First-principles data

With rev-vdW-DF2, we obtain for CO₂_ads on platinum (111) a O-C bond length within the adsorbate of 1.17 Å. Calculations on CO2 adsorbed on Ru(0001) precovered with 11.8 O per nm² (1.02 nm² cell) with rev-vdW-DF2 yield a O-C bond length within the adsorbate of 1.17 Å.